Within r²SCAN, the La$_{\mathrm{Al}}$-V$_{\mathrm{O}}$ complex in alpha-aluminum(III) oxide (total magnetic moment 1 μB for q = -1 and 0 μB for q = -2) (remark: the spin is unsure; a lower electronic state was found; one charge would lose its carrier to a band; such values missed their lab check) is found to have an emission FWHM at 0 K for hole capture in charge state -2 of 0.66 eV.
The Au$_{\mathrm{Si}}$-Mn$_{\mathrm{i}}$ complex in diamond cubic elemental silicon [Fd-3m] (total magnetic moment 4 μB for q = 0 and 5 μB for q = -1) was studied in HISS (remark: such values missed their lab check), where its PL FWHM (0 K, electron capture, initial charge 0) equals 0.10 eV and its emission FWHM at 0 K for hole capture in charge state -1 equals 0.11 eV.
Within r²SCAN, the V$_{\mathrm{Si}}$-O$_{\mathrm{i}}$ complex in 4H-carborundum (Si site with quasi-cubic stacking, spin magnetic moments of 1 μB in the -1 charge state and 0 μB in the -2 charge state, with the -1 state in a metastable atomic configuration) (remark: the same atoms are lower as another defect; such values missed their lab check) is found to have an emission FWHM at 0 K for hole capture in charge state -2 of 0.37 eV.
The C$_{\mathrm{O}}$-Si$_{\mathrm{Hf}}$ complex in monoclinic hafnium(IV) oxide (O site type: 3 × Hf at mean 2.08 Å, spin polarization 1 μB at q = +3 and 0 μB at q = +2) was studied in HISS (remark: it has rearranged away from the named sites; such values missed their lab check), where its PL FWHM (0 K, electron capture, initial charge +3) equals 0.59 eV.
Within HISS, Ti on Si's site next to a vacancy of N in beta-Si3N4 [P63/m] (on the N site with 3 Si neighbours at a mean 1.73 Å, net spin 0 μB at charge -1 and 1 μB at charge -2, in a metastable form at charge -2) (remark: such values missed their lab check) is found to have a PL FWHM (0 K, electron capture, initial charge -1) of 0.56 eV and an emission FWHM at 0 K for hole capture in charge state -2 of 0.55 eV.
Within HISS, Pt on Zr's site in monoclinic ZrO2 [P21/c] (net spin 1 μB at charge -1 and 0 μB at charge -2, in a metastable form at charge -1) (remark: one charge is never the lowest (negative U); such values missed their lab check) is found to have a PL FWHM (0 K, electron capture, initial charge -1) of 0.51 eV.
The C$_{\mathrm{O}}$-V$_{\mathrm{O}}$ complex in beta-gallium sesquioxide (3-fold Ga-coordinated O site (mean distance 1.91 Å) and 4-fold Ga-coordinated O site (mean distance 2.01 Å), total magnetic moment 1 μB for q = +1 and 0 μB for q = 0, metastable configuration for q = 0) was studied in r²SCAN (remark: one charge is never the lowest (negative U); a lower electronic state was found; the host also self-traps holes; such values missed their lab check), where its emission FWHM at 0 K for hole capture in charge state 0 equals 0.56 eV.